SrMgBi$_2$(105) in I4/mmm, No. 139 was studied in r2SCAN, where its work function equals 3.5 eV.
Within r²SCAN+rVV10, InSnSe(0001) in R-3m, No. 166 is found to have a work function of 4.8 eV.
Within r²SCAN+rVV10, the (1-32) surface of Ta3Ni7 in P-1 (no spin) is found to have a work function of 4.9 eV.
tetragonal MoB(110) was studied in r2SCAN, where its work function equals 4.7 eV.
Within r2SCAN, Hf$_4$O(131) in Cmce, No. 64 is found to have a work function of 3.6 eV.
Within r2SCAN, Nb$_4$SiC$_2$(130) in Cmcm, No. 63 is found to have a work function of 4.2 eV.
Tm$_2$CdIn$_5$(112) in P4/mmm, No. 123 was studied in r2SCAN, where its work function equals 4.0 eV.
Within r2SCAN, Y$_4$BiS$_2$(012) in Cmcm, No. 63 is found to have a work function of 3.5 eV.